* Sc$_2$La$_3$AsS$_6$(100) surface (No. 36): r²SCAN+rVV10 ionisation potential from a semi-local functional 3.64 eV, semi-local DFT electron affinity (EA) 2.68 eV
* AlScTeS$_2$(0001) surface (No. 164): r²SCAN+rVV10 (remark: about 2.3 eV less on a face of like energy) ionisation potential from a semi-local functional 7.37 eV, semi-local DFT electron affinity (EA) 5.18 eV
* LiGe$_2$As$_3$O$_{12}$(10-14) surface (No. 167): r²SCAN+rVV10 ionisation potential from a semi-local functional 7.97 eV, semi-local DFT electron affinity (EA) 4.91 eV
* chalcopyrite AlLiTe$_2$(101) surface, atoms: as cut, against: water: r²SCAN+rVV10 (remark: from the mean of two faces 1.6 eV apart) ionisation potential from a semi-local functional 4.98 eV, semi-local DFT electron affinity (EA) 2.31 eV
* La$_2$Pb$_2$O$_7$(211) surface (No. 227): r²SCAN+rVV10 (remark: a learned potential puts a cut that couldn't be used 0.16 J/m² lower) ionisation potential from a semi-local functional 5.59 eV, semi-local DFT electron affinity (EA) 4.14 eV
* Sr2CaONH (Pnma), (001) surface: r²SCAN ionisation potential from a semi-local functional 2.63 eV, semi-local DFT electron affinity (EA) 0.17 eV
* MgMo3F20 (P-1), (021) surface: r²SCAN+U+rVV10 (remark: about 0.8 eV more on a face of like energy) ionisation potential from a semi-local functional 9.66 eV, semi-local DFT electron affinity (EA) 7.09 eV
* LiTiO$_5$As(100) surface (No. 14), against: Si: r²SCAN+rVV10 ionisation potential from a semi-local functional 7.99 eV, semi-local DFT electron affinity (EA) 4.52 eV
* MgNiAl6V8O32 (R3), (0001) surface: r²SCAN+rVV10 ionisation potential from a semi-local functional 9.27 eV, semi-local DFT electron affinity (EA) 7.93 eV
* PbTi$_2$Si$_2$O$_{25}$P$_6$(2-1-16) surface (No. 148): r²SCAN+U+rVV10 (remark: a learned potential puts a cut that couldn't be used 0.23 J/m² lower) ionisation potential from a semi-local functional 9.27 eV, semi-local DFT electron affinity (EA) 6.09 eV
* Al$_2$Zn$_5$Hg$_2$Se$_6$S$_4$(001) surface (No. 115): r²SCAN+rVV10 ionisation potential from a semi-local functional 6.90 eV, semi-local DFT electron affinity (EA) 6.01 eV
* Hg$_4$H$_5$F$_5$O$_4$(001) surface (No. 4): r²SCAN+rVV10 ionisation potential from a semi-local functional 7.00 eV, semi-local DFT electron affinity (EA) 5.07 eV
* Li2HgCl4 (Fd-3m), (100) surface: r²SCAN+rVV10 (remark: about 0.5 eV more on a face of like energy) ionisation potential from a semi-local functional 7.63 eV, semi-local DFT electron affinity (EA) 4.76 eV
* Sb$_2$P$_6$TeO$_{23}$(0001) surface (No. 148): r²SCAN+rVV10 ionisation potential from a semi-local functional 10.18 eV, semi-local DFT electron affinity (EA) 8.12 eV
* V2W3O14 (R-3m), (0001) surface: r²SCAN+rVV10 ionisation potential from a semi-local functional 9.05 eV, semi-local DFT electron affinity (EA) 7.47 eV
* B3 AlP(110) surface: r²SCAN+rVV10 ionisation potential from a semi-local functional 5.96 eV, semi-local DFT electron affinity (EA) 4.09 eV